| Compound | System | Theory | Remark | Result |
|---|---|---|---|---|
| P substituting for Si at the coincidence interface of C54 TiSi2(001) with N-terminated TiN(111) | one solute atom per 1.38 nm², matched at 7:19 surface cells, rotated by 4.2°, TiN strained by -3.1% and -3.6%, with a the shortest axis and c the longest | r²SCAN | not checked against measurements; an idealized interface, with no sites tried inside the TiN; may depend strongly on the coverage | segregation energy at the most stable site, relative to a substitutional site in bulk TiSi<sub>2</sub> (negative = favorable segregation) -0.22 eV |
| chlorine substituted on a Si site at the CSL interface between C54-type TiSi<sub>2</sub>(001) and N-terminated wurtzite AlN(000-1) | 0.79 nm² per solute atom, 4:9 coincidence of surface unit cells, 0.1° in-plane rotation, strain in AlN of 2.5% and 1.9%, a-axis shortest and c-axis longest | PBEsol | not checked against measurements; an idealized interface, with no sites tried inside the AlN | segregation energy at the most stable site, relative to a substitutional site in bulk TiSi<sub>2</sub> (negative = favorable segregation) -1.23 eV |
| substitutional Sn on Si sites at the (113) twin boundary of C54-TiSi<sub>2</sub> | substituting on the most compressed Si site, one solute atom per 0.72 nm², with a the shortest axis and c the longest | r²SCAN | not checked against measurements | segregation energy relative to a substitutional site in bulk TiSi<sub>2</sub> (negative = favorable segregation) 0.50 eV |
| P substituting for Si at the coincidence interface of C54 TiSi2(001) with two sheets of graphene | one solute atom per 0.59 nm², matched at 1:4 surface cells, rotated by 0.1°, graphene strained by -2.8% and -3.4%, with a the shortest axis and c the longest | rev-vdW-DF2 | not checked against measurements; an idealized interface, with no sites tried inside the graphene | segregation energy at the most stable site, relative to a substitutional site in bulk TiSi<sub>2</sub> (negative = favorable segregation) -0.56 eV |
| substitutional W on a Si site at the C54 TiSi<sub>2</sub>(001)/bcc Ta(110) coincidence interface | 1.18 nm²/solute atom, surface cells 6:15, twist θ = 10.7°, ε(Ta) = 1.6% and 0.2%, a < b < c | PBEsol | not checked against measurements; an idealized interface, with no sites tried inside the Ta | segregation energy at the most stable site, relative to a substitutional site in bulk TiSi<sub>2</sub> (negative = favorable segregation) -2.10 eV |
| Ni_Ti substitutional defect at the coherent heterointerface of C54 TiSi<sub>2</sub>(001) and α-quartz SiO<sub>2</sub>(0001) (O-terminated) | Ti site at 1.8 Å from the interface plane, coverage one atom per 0.59 nm², 1:1 matching of surface cells, rotation 0.1°, SiO<sub>2</sub> strain -2.9% and -3.4%, lattice setting a ≤ b ≤ c | r²SCAN | not checked against measurements; an idealized interface, with no sites tried inside the SiO2 | segregation energy relative to a substitutional site in bulk TiSi<sub>2</sub> (negative = favorable segregation) -1.19 eV |
| substitutional Sb on a Si site at the C54 TiSi<sub>2</sub>(001)/Ta-terminated WC-type TaN(0001) coincidence interface | Si site at 1.0 Å from the interface plane, coverage one atom per 1.38 nm², 7:19 matching of surface cells, rotation 4.2°, TaN strain -1.2% and -1.8%, lattice setting a ≤ b ≤ c | r²SCAN | not checked against measurements; an idealized interface, with no sites tried inside the TaN; the host has moments that may be an artifact | segregation energy relative to a substitutional site in bulk TiSi<sub>2</sub> (negative = favorable segregation) -0.20 eV |
| Ni substituting for Ti at the coincidence interface of C54 TiSi2(001) with Si-terminated 3C-SiC(111) | one solute atom per 0.59 nm², matched at 3:7 surface cells, rotated by 10.7°, SiC strained by 1.6% and 1%, with a the shortest axis and c the longest | PBEsol | not checked against measurements; an idealized interface, with no sites tried inside the SiC | segregation energy at the most stable site, relative to a substitutional site in bulk TiSi<sub>2</sub> (negative = favorable segregation) -1.51 eV |